crystal, system, method, remark, "trap energy ET − EV for the 0/-1 transition, with respect to the In0.5Ga0.5As valence band [eV]"
"an As dangling bond (backed by one Al, one Ga and one In) with added O near the interface of Al2O3 on As-terminated In0.5Ga0.5As(001)", "0.8 Å into the In0.5Ga0.5As from interface 2, the lower As-terminated (001) face of In0.5Ga0.5As against Al2O3", HSE06 hybrid DFT, one site in one model; a metastable level; a lower structure may be missing; the passivant also bonds to other atoms; this method missed its lab check, 0.30